{"compound": "Ba(PF₆)₂ (barium hexafluorophosphate)", "space_group": "P4̄2₁m", "method": "r2SCAN+rVV10", "net spin moment [μ_B/atom]": 0.0}